Calculated properties

1. BaCaCuAl (space group #160), neutral $\mathrm{V_{Al}}$ center, 28-atom cell, from the pure elements: r2SCAN+rVV10 defect formation energy 1.08 eV
2. Ta4Mo3 (space group I4/mmm), neutral Ta vacancy (8-fold site), 35-atom cell, Mo-rich: GAM (remark: doubtful: it includes the strain energy of another functional's geometry) defect formation energy 6.01 eV
3. Sc$_{2}$PbZrO$_{6}$ (space group #146), neutral $\mathrm{Pb_{i}}$ center, 30-atom cell, from the pure elements: r2SCAN+rVV10 defect formation energy 6.08 eV
4. Fe$_{2}$Pt$_{3}$ (space group #43), neutral $\mathrm{V_{Pt}}$ center (site 2 of 2), 30-atom cell, Pt-rich: DFT-r2SCAN defect formation energy 1.56 eV
5. TiRuIrSn (space group #119), neutral $\mathrm{Ir_{Ru}}$ center, 32-atom cell, from the pure elements: DFT-r2SCAN defect formation energy -0.14 eV
6. TiHfCN (space group #25), neutral $\mathrm{Ti_{Hf}}$ center (next to 2 C and 4 N), 32-atom cell, from the pure elements: TM (remark: doubtful: it includes the strain energy of another functional's geometry) defect formation energy 0.42 eV
7. Ge$_{4}$Si (space group #8), neutral $\mathrm{V_{Ge}}$ center (site 2 of 8), 50-atom cell, Ge-rich: DFT-r2SCAN defect formation energy 3.16 eV
8. SrIn$_{5}$ (space group #191), neutral $\mathrm{Sr_{In}}$ center (14-fold site), 36-atom cell, Sr-rich: r2SCAN+rVV10 (remark: doubtful) defect formation energy -1.66 eV
9. Mg$_{2}$AsPO$_{7}$ (space group #8), neutral $\mathrm{V_{O}}$ center (site 5 of 5), 55-atom cell, from the pure elements: DFT-r2SCAN defect formation energy 2.50 eV
10. K2YSbTe4 (space group P2/m), neutral Y vacancy, 32-atom cell, from the pure elements: DFT-PBEsol defect formation energy 6.81 eV
11. Mg$_{3}$Ag$_{7}$Ga$_{2}$ (space group #139), neutral $\mathrm{V_{Mg}}$ center (12-fold site), 24-atom cell, from the pure elements: DFT-r2SCAN defect formation energy 1.52 eV
12. SnPt$_{2}$O$_{6}$, neutral $\mathrm{V_{Pt}}$ center in a sheet, 27-atom cell, from the pure elements: revTPSS (remark: doubtful: it includes the strain energy of another functional's geometry) defect formation energy 4.37 eV
13. HfPd$_{14}$Ag (space group #123), neutral $\mathrm{Hf_{Pd}}$ center (site 2 of 5), 32-atom cell, from the pure elements: r2SCAN+SOC (remark: doubtful: it includes the strain energy of another functional's geometry) defect formation energy -3.21 eV
14. Ag$_{2}$IrF$_{6}$ (space group #162), neutral $\mathrm{V_{Ag}}$ center, 27-atom cell, from the pure elements: DFT-r2SCAN (remark: doubtful) defect formation energy 0.27 eV
15. La2Au3ZnGa4 (space group P-4m2), neutral La-on-Au antisite (4-fold site), 30-atom cell, from the pure elements: DFT-PBEsol defect formation energy 1.87 eV
16. Sr2Zn4InAl3 (space group P-4m2), neutral Zn vacancy (site 2 of 3), 30-atom cell, from the pure elements: DFT-r2SCAN (remark: doubtful) defect formation energy 1.47 eV
17. Hf$_{3}$NbC$_{2}$Si$_{2}$ (space group #156), neutral $\mathrm{Nb_{Hf}}$ center (site 1 of 3), 32-atom cell, from the pure elements: DFT-r2SCAN defect formation energy 0.40 eV
18. V$_{3}$Au$_{2}$ (space group #139), neutral vanadium-on-Au antisite defect, 25-atom cell, Au-rich: DFT-r2SCAN (remark: doubtful) defect formation energy 0.57 eV
19. LaAu$_{6}$ (space group #15), neutral $\mathrm{V_{La}}$ center, 28-atom cell, Au-rich: MACE-MPA-0 (machine-learned potential) defect formation energy 0.82 eV
20. MoCr$_{4}$ (space group #87), neutral $\mathrm{V_{Cr}}$ center, 25-atom cell, Mo-rich: DFT-PBEsol defect formation energy 2.82 eV
21. strontium tellurate (space group #88), neutral $\mathrm{O_{i}}$ center, 24-atom cell, from the pure elements: DFT-HSE06 (remark: doubtful: it includes the strain energy of another functional's geometry) defect formation energy 1.92 eV
22. Ti2CF2, neutral Ti vacancy in a sheet, 45-atom cell, from the pure elements: DFT-HSE06 (remark: doubtful: it includes the strain energy of another functional's geometry) defect formation energy 3.17 eV
23. YHf5N6 (space group C2/m), neutral Hf vacancy (site 2 of 3), 36-atom cell, from the pure elements: r2SCAN+D3(BJ) (remark: doubtful: it includes the strain energy of another functional's geometry) defect formation energy 1.80 eV
24. HfTa$_{2}$VC$_{3}$ (space group #160), neutral $\mathrm{v_{C}}$ center (next to 6 Ta), 28-atom cell, from the pure elements: r2SCAN+SOC defect formation energy 0.42 eV